First-principles data

Formula	Symmetry	System	Method	Result
Zn3Sn	P-1, triclinic	-	r2SCAN	theoretical band gap 0.00 eV
Ca3IrCu	Pmmn, orthorhombic	-	r2SCAN	free-carrier plasma energy without interband screening 2.95 eV; unscreened plasma energy (minimum over polarisation directions) 2.41 eV; lowest-energy plasmon 9.97 eV; negative of the ratio of the real to the imaginary part of the permittivity at 633 nm 0.09; solar energy absorption of an opaque layer 46 %; visible transmittance T_vis at a film thickness of 10 nm 37 %
La2NiRu2	Immm	99Ru Mössbauer spectrum	r2SCAN	δ_IS (Ru, rel. to Ru metal) 0.24 mm/s; Ru quadrupole coupling constant -0.61 mm/s; V_zz(Ru) -7.93 ×10²¹ V/m²; EFG asymmetry (Ru) 0.77
Zn2PaNpO8	C2/m, monoclinic	-	r2SCAN	number of electrons in occupied 3d states per Zn atom 9.9; centroid of the occupied Zn 3d PDOS (E_VBM = 0) -4.65 eV; number of electrons in occupied 6d states per Pa atom 1.5; centroid of the occupied Pa 6d PDOS (E_VBM = 0) -3.31 eV; number of electrons in occupied 5f states per Pa atom 1.5; centroid of the occupied Pa 5f PDOS (E_VBM = 0) -1.71 eV
CrP2O6	C2/c	-	r²SCAN+U	critical temperature for antiferromagnetic order 16 K; mean-field ordering temperature 50 K; T_CW -49 K; spin-wave bandwidth 6.6 meV; maximum spin-wave velocity 2.3 km/s; velocity of the slowest spin waves 1.1 km/s
CaGeSe2	Pm	-	r²SCAN+rVV10	E(VB) − E(VB−1) 1.92 eV
Fe2Pt3Cu2	Cmmm	-	r2SCAN	average Bader charge of Fe 0.76 e; average Bader charge of Pt -0.66 e; average Bader charge of Cu 0.22 e
CaMgAu4Sn2	R-3m, rhombohedral	-	r2SCAN	average Bader charge of Ca 1.44 e; average Bader charge of Mg 1.64 e; average Bader charge of Au -0.99 e; average Bader charge of Sn 0.45 e
CsBaCrCl6	P312, trigonal	-	r²SCAN+U+rVV10	effective DOS N_v (T = 300 K) 7.2e+20 per cm³; energy separation to the next valence band of the same spin 0.00 eV; ΔE to VB top of opposite spin 0.15 eV
Rb2ThSi3O9	P63/m, hexagonal	-	HSE06	theoretical band gap 6.25 eV
BaSr2Eu2Cl10	I4/mmm, tetragonal	-	r²SCAN+rVV10	abs(C_Q) for Sr 1.18 MHz; position of the highest-frequency peak in the strontium NQR spectrum 0.197 MHz; V_zz(Eu) 0.88 ×10²¹ V/m²; EFG asymmetry (Eu) 0.00; abs(C_Q) for Eu 19.3 MHz; position of the highest-frequency peak in the europium NQR spectrum 5.78 MHz
Mg8Zn3Ga2	Cmmm, orthorhombic	-	r2SCAN	volume per atom 20.7 Å3/atom